Relaxed structures from a DFT study of an O vacancy near the interface of orthorhombic HfO2(100) on amorphous SiO2

They can include metastable forms and reference structures, such as a clean host or a free molecule. Learned potentials proposed many of the starting structures, and made any amorphous part.

A periodic cell (Hf50O173Si37, charge +1, net moment 1 μB), relaxed in HSE06:
260
Lattice="11.2608 0 0 0.0512 11.2991 0 0 0 25.829" pbc="T T T"
O 9.634 7.954 0.006
O 11.167 10.207 0.033
O 6.707 1.053 0.141
O 2.854 5.999 0.177
O 4.927 7.633 0.221
O 9.267 1.877 0.293
O 0.319 6.735 0.332
O 7.228 8.823 0.266
O 4.861 4.124 0.433
O 2.444 10.906 0.395
Hf 2.403 1.816 0.934
Hf 9.071 4.085 0.935
Hf 1.074 4.925 0.934
Hf 3.539 9.278 1.09
Hf 11.249 8.552 1.175
Hf 5.881 2.764 1.346
Hf 4.613 5.861 1.274
Hf 6.805 10.665 1.251
Hf 10.425 0.582 1.424
Hf 8.191 7.356 1.393
O 8.758 10.676 1.745
O 4.221 1.577 1.788
O 10.857 3.669 1.843
O 6.546 6.16 1.88
O 1.844 8.406 1.904
O 7.674 3.296 2.414
O 2.011 3.375 2.424
O 5.323 10.038 2.41
O 0.942 1.066 2.454
O 9.889 7.875 2.542
O 8.853 5.562 2.566
O 4.149 7.86 2.639
O 6.47 0.996 2.707
O 3.243 5.544 2.674
O 10.993 10.164 2.671
O 0.728 6.08 2.948
O 5.301 3.941 3.049
O 7.481 8.604 2.989
O 3.021 10.65 3.032
O 9.77 1.589 3.117
Hf 4.598 0.495 3.591
Hf 0.262 2.806 3.595
Hf 7.03 5.06 3.622
Hf 2.413 7.265 3.597
Hf 9.236 9.626 3.692
Hf 5.629 8.533 3.947
Hf 7.923 1.773 3.999
Hf 3.419 4.021 4
Hf 10.265 6.242 3.993
Hf 1.262 10.804 3.969
O 3.459 1.927 4.457
O 10.3 4.18 4.524
O 5.815 6.473 4.483
O 1.249 8.716 4.504
O 8.056 11.024 4.506
O 0.502 1.254 5.032
O 9.532 8.041 5.025
O 5.04 10.291 5.019
O 7.283 3.519 5.051
O 2.734 5.774 5.116
O 1.66 3.509 5.207
O 8.435 5.764 5.184
O 3.928 8.019 5.231
O 6.14 1.269 5.268
O 10.684 10.305 5.257
O 4.647 4.222 5.712
O 0.156 6.471 5.725
O 6.908 8.761 5.678
O 2.436 11.013 5.728
O 9.118 1.969 5.791
Hf 4.567 6.286 6.239
Hf 0.074 8.556 6.242
Hf 6.82 10.827 6.239
Hf 2.272 1.765 6.255
Hf 9.065 4.029 6.264
Hf 8.072 7.352 6.539
Hf 10.325 0.569 6.599
Hf 5.849 2.844 6.617
Hf 1.357 5.079 6.632
Hf 3.629 9.603 6.579
O 4.099 1.72 7.147
O 6.405 6.126 7.104
O 1.917 8.467 7.113
O 8.658 10.716 7.088
O 10.873 3.909 7.191
O 0.811 1.119 7.63
O 9.847 7.893 7.586
O 5.384 10.177 7.644
O 7.619 3.379 7.714
O 3.153 5.614 7.671
O 8.747 5.618 7.801
O 4.285 7.915 7.826
O 6.468 1.143 7.861
O 1.966 3.373 7.898
O 10.991 10.146 7.85
O 0.778 6.226 8.335
O 7.498 8.422 8.301
O 5.271 3.907 8.412
O 3.034 10.73 8.355
O 9.717 1.622 8.566
Hf 2.521 7.38 8.826
Hf 9.135 9.645 8.823
Hf 4.683 0.622 8.87
Hf 6.946 5.139 8.877
Hf 0.165 2.86 8.951
Hf 10.165 6.36 9.103
Hf 5.704 8.664 9.249
Hf 1.208 10.787 9.16
Hf 7.828 1.778 9.304
Hf 3.43 4.014 9.269
O 1.232 8.742 9.635
O 7.82 10.961 9.594
O 5.725 6.563 9.66
O 3.44 1.95 9.821
O 10.294 4.336 9.821
O 9.594 8.092 10.149
O 0.595 1.215 10.181
O 2.762 5.796 10.216
O 5.081 10.42 10.27
O 8.386 5.943 10.371
O 5.938 1.479 10.465
O 7.45 3.572 10.454
O 3.897 8.135 10.477
O 10.627 10.351 10.503
O 1.629 3.523 10.581
O 6.997 8.962 10.944
O 4.698 4.269 11.006
O 11.272 6.507 10.989
O 2.335 10.885 11.095
O 8.312 1.135 11.378
Hf 4.513 6.363 11.389
Hf 0.158 8.505 11.354
Hf 6.69 11.042 11.439
Hf 2.296 1.6 11.466
Hf 9.089 4.354 11.513
Hf 10.218 0.721 11.591
Hf 1.31 5.231 11.793
Hf 8.226 7.588 11.778
Hf 5.98 3.069 12.095
O 6.423 6.37 12.135
Hf 3.462 9.497 12.183
O 1.843 8.329 12.26
O 10.895 3.963 12.49
O 0.55 1.526 12.698
O 9.828 8.58 12.724
O 3.691 1.237 12.835
O 3.022 5.901 12.754
O 8.872 5.918 12.98
O 5.237 10.444 12.975
O 6.259 1.279 13.069
O 4.662 7.763 13.103
O 2.025 3.448 13.231
O 7.58 3.893 13.172
O 9.923 11.057 13.264
Si 0.448 2.951 13.446
Si 6.142 7.263 13.532
O 7.316 8.319 13.475
O 4.7 3.597 13.595
Si 4.905 0.588 13.709
O 0.806 5.888 13.679
Si 10.063 9.632 13.984
O 2.825 10.025 14.024
Si 7.899 5.232 14.13
Si 2.262 6.245 14.226
Si 3.298 3.69 14.359
O 0.305 9.267 14.431
O 6.558 6.076 14.592
O 11.126 2.803 14.886
O 2.383 7.624 15.003
Si 1.849 9.156 14.954
O 2.968 5.079 15.114
O 9.033 9.531 15.206
O 4.828 0.79 15.323
O 2.943 2.499 15.402
O 8.756 5.036 15.474
O 0.362 0.383 15.963
Si 11.045 1.854 16.188
Si 4.153 1.927 16.308
O 9.478 1.704 16.533
O 5.081 3.256 16.518
O 9.626 7.352 16.482
O 1.778 9.605 16.519
Si 9.208 8.904 16.685
Si 9.439 5.779 16.757
O 10.807 5 17.11
Si 0.586 10.52 17.097
O 7.494 3.17 17.316
O 0.58 2.633 17.351
O 10.456 9.703 17.352
O 7.805 9.058 17.507
O 3.703 1.45 17.793
Si 8.667 2.219 17.828
Si 6.036 3.659 17.76
O 8.611 5.625 18.115
Si 11.069 3.793 18.169
O 6.085 5.22 18.204
O 0.966 11.267 18.48
O 8.032 0.962 18.601
O 9.706 3.091 18.723
O 5.559 2.774 19.018
Si 7.073 8.887 18.965
Si 7.347 5.829 19.064
O 5.449 8.997 19.172
Si 4.248 1.874 19.285
O 0.701 4.27 19.39
O 7.346 7.382 19.448
O 1.248 6.86 19.676
Si 8.426 0.127 19.924
O 7.737 9.997 19.931
Si 0.336 10.908 19.926
O 0.505 9.325 20.046
O 10.051 11.254 19.957
O 4.683 0.547 20.069
O 3.293 2.685 20.331
O 7.495 5.022 20.447
Si 1.178 5.409 20.389
O 3.042 8.7 20.366
Si 1.513 8.201 20.545
Si 4.643 8.753 20.579
O 2.657 5.114 20.928
O 0.977 0.417 21.121
O 8.038 0.996 21.203
O 5.098 4.336 21.209
O 5.129 7.412 21.343
Si 3.579 3.899 21.402
Si 4.678 0.18 21.651
Si 6.589 4.612 21.717
O 0.193 5.485 21.673
O 5.019 9.906 21.653
O 1.05 7.917 22.076
O 3.267 0.472 22.323
O 7.217 3.272 22.334
Si 7.252 1.672 22.401
Si 1.692 0.65 22.53
O 5.771 1.041 22.465
O 6.485 5.782 22.833
Si 0.44 6.604 22.819
Si 5.434 7.014 22.881
O 3.366 3.64 22.993
O 1.377 2.116 23.138
O 1.266 10.864 23.648
O 4.072 6.672 23.662
O 10.338 6.741 23.665
O 6.138 8.227 23.719
O 8.084 1.356 23.76
O 1.595 6.211 23.86
Si 2.507 2.825 24.099
Si 2.805 6.942 24.659
O 3.309 1.721 24.942
Si 7.903 1.888 25.245
Si 10.132 6.407 25.247
O 2.633 8.465 25.169
Si 5.854 8.668 25.225
Si 1.153 11.048 25.229
O 1.871 3.552 25.465
O 10.625 4.756 25.497
O 7.413 3.386 25.609
O 5.188 10.087 25.631
O 0.586 1.211 25.757
O 8.592 5.862 25.802

A periodic cell (Hf50O173Si37), relaxed in HSE06:
260
Lattice="11.2608 0 0 0.0512 11.2991 0 0 0 25.829" pbc="T T T"
O 9.647 7.971 0.014
O 11.168 10.219 0.041
O 6.715 1.077 0.15
O 2.875 6.009 0.161
O 4.939 7.641 0.222
O 9.274 1.908 0.295
O 0.342 6.764 0.326
O 7.239 8.844 0.267
O 4.87 4.148 0.425
O 2.448 10.917 0.388
Hf 2.399 1.833 0.947
Hf 9.077 4.115 0.954
Hf 1.091 4.958 0.959
Hf 3.548 9.291 1.089
Hf 11.253 8.57 1.194
Hf 4.618 5.874 1.291
Hf 6.806 10.684 1.26
Hf 10.423 0.607 1.433
Hf 5.879 2.792 1.356
Hf 8.195 7.378 1.404
O 4.222 1.604 1.788
O 10.867 3.7 1.849
O 8.757 10.707 1.754
O 6.554 6.189 1.881
O 1.855 8.428 1.899
O 0.942 1.09 2.448
O 7.669 3.322 2.42
O 2.013 3.389 2.435
O 5.315 10.052 2.401
O 8.855 5.59 2.577
O 4.152 7.875 2.645
O 9.887 7.903 2.557
O 6.463 1.013 2.721
O 3.208 5.564 2.657
O 10.994 10.189 2.673
O 0.721 6.12 2.946
O 5.291 4 3.032
O 7.48 8.639 2.987
O 3.019 10.681 3.022
O 9.768 1.622 3.109
Hf 4.593 0.511 3.6
Hf 0.261 2.835 3.608
Hf 7.032 5.094 3.642
Hf 2.417 7.292 3.612
Hf 9.239 9.656 3.709
Hf 7.921 1.806 4.014
Hf 3.419 4.055 4.013
Hf 10.267 6.276 4.015
Hf 5.635 8.554 3.961
Hf 1.263 10.832 3.976
O 3.489 1.964 4.464
O 10.306 4.222 4.521
O 5.807 6.499 4.483
O 1.252 8.748 4.505
O 8.075 11.056 4.532
O 0.513 1.28 5.013
O 7.275 3.554 5.046
O 9.534 8.073 5.049
O 5.05 10.315 5.015
O 2.741 5.801 5.113
O 1.671 3.532 5.215
O 8.437 5.805 5.201
O 3.929 8.048 5.241
O 10.675 10.334 5.245
O 6.157 1.293 5.303
O 9.131 2.023 5.749
O 4.657 4.251 5.717
O 0.174 6.508 5.726
O 6.925 8.791 5.678
O 2.459 11.044 5.714
Hf 2.29 1.79 6.267
Hf 9.07 4.07 6.277
Hf 4.553 6.319 6.267
Hf 0.074 8.593 6.254
Hf 6.824 10.85 6.267
Hf 10.32 0.623 6.593
Hf 5.83 2.867 6.646
Hf 8.084 7.397 6.585
Hf 3.637 9.635 6.601
Hf 1.354 5.105 6.656
O 6.398 6.206 7.111
O 1.913 8.521 7.132
O 4.108 1.74 7.183
O 10.891 3.96 7.172
O 8.636 10.791 7.173
O 0.821 1.129 7.574
O 9.862 7.93 7.632
O 5.393 10.197 7.637
O 7.601 3.431 7.688
O 3.143 5.637 7.679
O 8.746 5.662 7.818
O 4.263 7.941 7.841
O 10.995 10.168 7.793
O 6.495 1.143 7.936
O 1.977 3.373 7.918
O 0.765 6.235 8.343
O 7.503 8.534 8.324
O 9.731 1.742 8.406
O 5.243 3.934 8.418
O 3.072 10.778 8.358
Hf 4.72 0.637 8.931
Hf 0.162 2.859 8.94
Hf 6.925 5.194 8.89
Hf 2.498 7.393 8.861
Hf 9.2 9.697 8.859
Hf 1.224 10.769 9.126
Hf 10.168 6.395 9.171
Hf 7.896 1.928 9.308
Hf 3.414 4.01 9.332
Hf 5.685 8.67 9.276
O 1.21 8.724 9.644
O 5.685 6.58 9.675
O 10.266 4.322 9.829
O 3.519 1.948 9.975
O 8.305 11.261 9.975
O 0.641 1.205 10.074
O 2.73 5.805 10.236
O 9.567 8.135 10.214
O 5.152 10.435 10.227
O 10.67 10.34 10.325
O 7.332 3.67 10.377
O 8.37 5.951 10.369
O 3.875 8.165 10.512
O 6.152 1.453 10.578
O 1.598 3.524 10.604
O 7.004 8.951 10.935
O 4.667 4.293 11.025
O 11.266 6.542 10.999
O 2.259 10.804 11.089
Hf 4.449 6.377 11.416
Hf 0.122 8.645 11.418
Hf 2.158 1.538 11.486
Hf 9.026 4.253 11.477
Hf 9.909 0.445 11.594
Hf 6.707 10.951 11.644
Hf 1.231 5.25 11.827
Hf 8.205 7.534 11.813
Hf 5.907 3.034 12.084
O 6.366 6.35 12.135
O 1.813 8.216 12.279
Hf 3.339 9.468 12.283
O 10.812 3.975 12.488
O 0.266 1.478 12.555
O 8.433 11.146 12.57
O 3.007 5.787 12.801
O 3.444 0.975 12.937
O 9.862 8.172 12.857
O 10.938 10.309 12.88
O 8.762 5.787 12.955
O 5.172 10.352 13.043
O 6.057 1.26 13.094
O 4.603 7.715 13.138
O 1.885 3.255 13.236
O 7.452 3.798 13.201
Si 0.271 2.85 13.379
O 4.524 3.395 13.541
Si 6.087 7.214 13.546
O 7.273 8.255 13.515
Si 4.766 0.499 13.75
O 0.803 5.823 13.747
Si 10.31 9.282 13.98
Si 7.801 5.146 14.116
O 2.736 9.837 14.16
Si 3.156 3.487 14.348
Si 2.279 6.099 14.29
O 6.467 5.998 14.591
O 10.99 2.661 14.837
O 0.321 8.727 14.789
O 2.891 4.863 15.14
O 9.184 9.607 15.097
O 2.536 7.413 15.165
Si 1.893 8.904 15.151
O 4.752 0.666 15.376
O 2.845 2.33 15.442
O 8.683 4.981 15.453
O 0.382 0.293 15.961
Si 11.021 1.758 16.173
Si 4.087 1.818 16.334
O 9.485 7.353 16.409
O 5.026 3.148 16.495
O 9.472 1.558 16.58
Si 9.191 8.941 16.589
Si 9.384 5.77 16.692
O 1.813 9.505 16.673
O 10.778 5.019 17.031
Si 0.583 10.45 17.124
O 0.543 2.632 17.283
O 7.46 3.081 17.264
O 7.768 9.148 17.392
O 10.433 9.657 17.365
Si 6.004 3.589 17.702
O 3.666 1.389 17.845
Si 8.651 2.172 17.82
Si 11.04 3.809 18.089
O 6.063 5.162 18.104
O 8.599 5.572 18.073
O 0.916 11.274 18.48
O 8.008 0.967 18.663
O 9.685 3.1 18.662
Si 7.056 8.908 18.857
O 5.532 2.767 19.006
Si 7.303 5.807 18.966
O 5.443 9.055 19.151
Si 4.236 1.857 19.307
O 0.657 4.31 19.32
O 7.281 7.376 19.257
O 1.259 6.88 19.665
Si 8.416 0.086 19.948
O 7.776 9.934 19.876
Si 0.329 10.92 19.942
O 10.043 11.254 20.013
O 4.708 0.556 20.113
O 0.529 9.342 20.062
O 3.276 2.664 20.351
O 7.436 5.063 20.385
Si 1.151 5.418 20.35
O 3.067 8.705 20.378
Si 1.535 8.21 20.548
Si 4.672 8.78 20.573
O 2.622 5.092 20.895
O 0.983 0.442 21.121
O 5.065 4.347 21.195
O 7.98 0.885 21.255
O 5.181 7.437 21.323
Si 3.552 3.897 21.401
O 0.18 5.502 21.648
Si 4.679 0.188 21.691
Si 6.568 4.619 21.668
O 5.043 9.916 21.671
O 1.066 7.917 22.073
O 7.22 3.265 22.235
O 3.256 0.454 22.343
Si 7.233 1.672 22.409
Si 1.684 0.661 22.541
O 5.742 1.069 22.526
O 6.487 5.772 22.804
Si 0.451 6.603 22.811
Si 5.456 7.022 22.866
O 3.348 3.661 22.996
O 1.374 2.131 23.143
O 4.081 6.691 23.631
O 10.354 6.75 23.667
O 6.165 8.218 23.725
O 1.242 10.877 23.652
O 8.082 1.414 23.766
O 1.613 6.208 23.843
Si 2.499 2.843 24.112
Si 2.821 6.95 24.645
O 3.305 1.737 24.944
O 2.653 8.473 25.153
Si 5.867 8.674 25.227
Si 1.148 11.061 25.236
Si 7.905 1.923 25.26
Si 10.148 6.427 25.256
O 1.869 3.57 25.479
O 10.637 4.783 25.513
O 7.414 3.419 25.621
O 5.199 10.097 25.619
O 0.585 1.225 25.757
O 8.603 5.885 25.807

A periodic cell (Hf50O173Si37, charge -1, net moment 1 μB), relaxed in HSE06:
260
Lattice="11.2608 0 0 0.0512 11.2991 0 0 0 25.829" pbc="T T T"
O 9.647 7.957 0.016
O 11.17 10.203 0.044
O 6.714 1.061 0.147
O 2.876 5.998 0.149
O 4.936 7.632 0.225
O 9.274 1.883 0.272
O 0.346 6.755 0.321
O 7.238 8.835 0.27
O 4.878 4.141 0.414
O 2.449 10.91 0.388
Hf 2.396 1.823 0.95
Hf 9.075 4.1 0.95
Hf 1.095 4.95 0.97
Hf 3.547 9.29 1.108
Hf 11.252 8.557 1.202
Hf 4.616 5.861 1.293
Hf 6.808 10.674 1.271
Hf 10.419 0.595 1.437
Hf 5.878 2.781 1.351
Hf 8.194 7.366 1.409
O 4.222 1.594 1.785
O 10.865 3.684 1.841
O 8.757 10.696 1.753
O 6.552 6.182 1.879
O 1.854 8.417 1.9
O 0.941 1.077 2.447
O 7.665 3.309 2.409
O 2.01 3.377 2.425
O 5.313 10.038 2.406
O 3.189 5.552 2.642
O 8.852 5.579 2.573
O 9.885 7.89 2.561
O 6.459 1.002 2.721
O 4.149 7.861 2.651
O 10.99 10.178 2.677
O 0.713 6.108 2.941
O 5.286 4.002 3.016
O 7.48 8.63 2.987
O 3.017 10.669 3.016
O 9.763 1.611 3.103
Hf 4.593 0.497 3.609
Hf 0.257 2.824 3.611
Hf 7.033 5.084 3.644
Hf 2.414 7.285 3.622
Hf 9.242 9.64 3.724
Hf 7.919 1.79 4.022
Hf 3.416 4.048 4.008
Hf 10.263 6.264 4.025
Hf 5.636 8.541 3.972
Hf 1.261 10.82 3.986
O 3.494 1.96 4.456
O 10.294 4.208 4.509
O 5.807 6.485 4.482
O 1.25 8.74 4.504
O 8.072 11.04 4.533
O 0.51 1.271 5.012
O 7.268 3.539 5.034
O 5.048 10.302 5.016
O 2.748 5.792 5.105
O 9.53 8.061 5.057
O 1.664 3.529 5.186
O 8.437 5.79 5.205
O 3.929 8.038 5.243
O 6.159 1.274 5.303
O 10.677 10.323 5.257
O 9.131 2.007 5.746
O 4.651 4.239 5.71
O 0.18 6.502 5.715
O 6.924 8.771 5.679
O 2.459 11.035 5.709
Hf 2.284 1.79 6.268
Hf 9.066 4.056 6.285
Hf 4.555 6.315 6.278
Hf 0.076 8.584 6.277
Hf 6.818 10.826 6.28
Hf 10.32 0.61 6.618
Hf 5.811 2.853 6.642
Hf 8.088 7.38 6.612
Hf 3.624 9.626 6.62
Hf 1.364 5.1 6.651
O 10.894 3.963 7.148
O 6.399 6.182 7.119
O 1.915 8.488 7.128
O 4.106 1.714 7.171
O 8.634 10.779 7.184
O 0.822 1.131 7.577
O 9.874 7.905 7.641
O 5.384 10.18 7.639
O 7.59 3.407 7.669
O 3.149 5.628 7.673
O 8.735 5.645 7.832
O 4.263 7.922 7.838
O 11.004 10.164 7.816
O 6.473 1.122 7.93
O 2.001 3.364 7.856
O 0.77 6.203 8.341
O 7.506 8.526 8.317
O 9.72 1.737 8.403
O 5.251 3.908 8.419
O 3.056 10.764 8.364
Hf 0.189 2.864 8.92
Hf 6.92 5.165 8.911
Hf 2.505 7.371 8.886
Hf 9.219 9.67 8.877
Hf 4.68 0.641 8.964
Hf 10.188 6.334 9.205
Hf 1.227 10.786 9.207
Hf 7.865 1.88 9.252
Hf 3.407 4.001 9.342
Hf 5.677 8.657 9.276
O 5.696 6.567 9.673
O 1.22 8.703 9.653
O 10.192 4.261 9.803
O 3.497 1.964 9.971
O 8.315 11.251 9.971
O 0.595 1.23 10.087
O 2.754 5.789 10.244
O 9.568 8.09 10.213
O 5.127 10.418 10.229
O 7.389 3.596 10.389
O 8.353 5.934 10.402
O 10.679 10.288 10.351
O 1.548 3.543 10.466
O 3.873 8.163 10.504
O 6.147 1.426 10.563
O 6.995 8.935 10.911
O 4.681 4.294 11.026
O 0.03 6.468 11.011
O 2.24 10.839 11.108
Hf 4.435 6.394 11.434
Hf 0.136 8.571 11.425
Hf 9.008 4.284 11.536
Hf 2.09 1.665 11.586
Hf 6.682 10.926 11.639
Hf 9.9 0.375 11.667
Hf 8.196 7.545 11.819
Hf 1.258 5.12 11.933
Hf 5.891 3.032 12.109
O 6.361 6.377 12.15
O 1.823 8.263 12.307
Hf 3.315 9.541 12.309
O 10.822 3.975 12.432
O 0.287 1.426 12.548
O 8.402 11.005 12.563
O 3.014 5.87 12.82
O 3.492 0.957 12.906
O 2.17 3.335 12.932
O 9.869 8.138 12.868
O 10.927 10.279 12.903
O 8.76 5.814 12.988
O 6.106 1.244 13.085
O 4.604 7.763 13.141
O 5.189 10.349 13.068
Si 10.531 2.541 13.224
O 7.411 3.862 13.191
Si 6.078 7.259 13.55
O 7.276 8.287 13.509
O 4.664 3.411 13.621
Si 4.798 0.515 13.75
O 0.804 5.85 13.781
Si 10.304 9.248 13.992
Si 7.77 5.184 14.133
Si 3.168 3.498 14.221
O 2.723 9.857 14.2
Si 2.282 6.114 14.319
O 6.459 6.059 14.614
O 11.098 2.693 14.737
O 0.313 8.717 14.82
O 2.914 4.848 15.095
O 9.168 9.586 15.095
O 2.535 7.424 15.213
Si 1.885 8.913 15.183
O 2.862 2.349 15.346
O 4.779 0.697 15.375
O 8.65 4.995 15.473
O 0.379 0.314 15.94
Si 11.069 1.817 16.069
Si 4.072 1.869 16.285
O 9.476 7.358 16.441
O 9.507 1.635 16.491
O 5.032 3.174 16.511
Si 9.177 8.947 16.593
Si 9.379 5.773 16.704
O 1.78 9.528 16.704
O 10.782 5.037 17.028
Si 0.549 10.494 17.115
O 0.583 2.663 17.216
O 7.473 3.068 17.293
O 7.748 9.148 17.388
O 10.4 9.693 17.368
Si 6.014 3.572 17.719
O 3.629 1.437 17.802
Si 8.703 2.169 17.772
Si 11.075 3.807 18.051
O 6.074 5.143 18.145
O 8.61 5.561 18.096
O 0.79 0.031 18.479
O 8.119 0.916 18.595
O 9.732 3.083 18.637
Si 7.045 8.904 18.851
O 5.537 2.729 19.013
Si 7.315 5.802 18.985
O 5.43 9.03 19.139
Si 4.207 1.855 19.272
O 0.684 4.299 19.298
O 7.291 7.376 19.262
O 1.262 6.867 19.654
Si 8.421 0.082 19.932
O 7.738 9.949 19.871
Si 0.32 10.917 19.946
O 0.57 9.343 20.011
O 4.63 0.528 20.071
O 10.03 11.181 20.129
O 3.277 2.671 20.343
Si 1.157 5.404 20.338
O 7.452 5.078 20.417
O 3.074 8.676 20.395
Si 1.536 8.198 20.533
Si 4.677 8.768 20.57
O 2.626 5.094 20.901
O 0.994 0.433 21.119
O 7.943 0.947 21.185
O 5.071 4.35 21.198
O 5.2 7.435 21.328
Si 3.557 3.895 21.397
O 0.182 5.491 21.636
Si 4.658 0.184 21.655
Si 6.568 4.628 21.685
O 5.052 9.918 21.65
O 1.029 7.92 22.05
O 7.216 3.28 22.267
O 3.253 0.432 22.352
Si 7.215 1.682 22.384
Si 1.683 0.65 22.544
O 5.721 1.087 22.468
O 6.482 5.775 22.827
Si 0.441 6.599 22.798
Si 5.455 7.028 22.875
O 3.349 3.651 22.992
O 1.376 2.121 23.144
O 4.075 6.701 23.626
O 8.052 1.384 23.744
O 10.349 6.734 23.663
O 6.16 8.226 23.731
O 1.235 10.868 23.654
O 1.612 6.221 23.826
Si 2.502 2.835 24.113
Si 2.815 6.952 24.645
O 3.308 1.73 24.944
Si 7.901 1.901 25.243
O 2.65 8.472 25.157
Si 5.862 8.67 25.237
Si 1.148 11.048 25.24
Si 10.149 6.415 25.256
O 1.869 3.562 25.477
O 10.639 4.774 25.513
O 7.418 3.4 25.605
O 5.195 10.091 25.631
O 0.585 1.213 25.756
O 8.602 5.872 25.805
